Calculated properties

Task: estimate the r²SCAN result for orthorhombic cesium lead tribromide (-1.6% uniaxial strain parallel to [010]).
Answer: largest Br–ligand distance in the first coordination shell 3.241 Å and mean lateral strain ε_lat 0.598 %

Task: estimate the HSE06+D3 result for HgGaBr4 (P-1).
Answer: largest Br–ligand distance in the first coordination shell 2.636 Å

Q: What does HSE06+D3 give for AlBrI2 (P-1) (at 4 gigapascals)?
A: The largest Br–ligand distance in the first coordination shell is 2.244 Å and the volumetric strain is -27.12 %.

Task: estimate the r²SCAN result for NaGaCl3Br (Cm) (-1.2% uniaxial strain parallel to [010]).
Answer: largest Br–ligand distance in the first coordination shell 2.329 Å

Task: estimate the r2SCAN+D3(BJ) result for C7H5Br2NO2 (P-1) (+1% uniaxial strain along [010]).
Answer: largest Br–ligand distance in the first coordination shell 1.898 Å and mean lateral strain ε_lat -0.239 %

Q: What does HSE give for Li2MgBr4 (Cmmm) (-0.8% uniaxial strain along [010])?
A: The largest Br–ligand distance in the first coordination shell is 2.755 Å and the mean lateral strain ε_lat is 0.223 %.

Task: estimate the r2SCAN+D3(BJ) result for C10H6Br2AgI4N2 (P-1) (at 1 gigapascals).
Answer: largest Br–ligand distance in the first coordination shell 2.622 Å and volumetric strain -6.911 %

Q: What does r2SCAN+D3(BJ) give for Br (C2/m) (at 4 GPa)?
A: The largest Br–ligand distance in the first coordination shell is 2.339 Å and the volumetric strain is -20.08 %.

Q: What does r2SCAN+D3(BJ) give for C10H10Br4 (P21/c) (at 4 GPa)?
A: The largest Br–ligand distance in the first coordination shell is 1.982 Å and the volumetric strain is -15.60 %.

Task: estimate the r²SCAN result for TlPbI2Br (Pmmm).
Answer: largest Br–ligand distance in the first coordination shell 2.874 Å

Q: What does HSE06+D3 give for C10H10Br6IN2P (C2/m) (at 1 gigapascals)?
A: The largest Br–ligand distance in the first coordination shell is 2.348 Å and the volumetric strain is -8.444 %.

Task: estimate the rVV10 result for UO2Br (Cmcm) (+1.6% uniaxial strain parallel to [100]).
Answer: largest Br–ligand distance in the first coordination shell 3.059 Å and mean lateral strain ε_lat -0.247 %

Q: What does HSE06+D3 give for C4Br4S3 (P-1) (ε_biax = -0.75% in the (010) plane)?
A: The largest Br–ligand distance in the first coordination shell is 2.207 Å.

Task: estimate the HSE06+D3 result for C20H28Br2O4 (P21/c) (at 4 GPa).
Answer: largest Br–ligand distance in the first coordination shell 1.857 Å and volumetric strain -17.80 %

Q: What does HSE06+D3 give for Ti2I5Br (Amm2) (ε_biax = +3% in the (001) plane)?
A: The largest Br–ligand distance in the first coordination shell is 2.518 Å and the out-of-plane strain ε⊥ for the (001) orientation is -1.224 %.

Q: What does r2SCAN+D3(BJ) give for C10H18Br2N4S2Sn (P-1) (-1.2% uniaxial strain parallel to [010])?
A: The largest Br–ligand distance in the first coordination shell is 2.360 Å and the mean lateral strain ε_lat is 0.183 %.

Q: What does HSE06+D3 give for C6Br4O6Ru2 (C2/m) (at 8 gigapascals)?
A: The largest Br–ligand distance in the first coordination shell is 2.511 Å and the volumetric strain is -24.80 %.

Q: What does r2SCAN+D3(BJ) give for CBr4N2S3 (Pna21) (at 3 GPa)?
A: The largest Br–ligand distance in the first coordination shell is 2.655 Å and the volumetric strain is -13.60 %.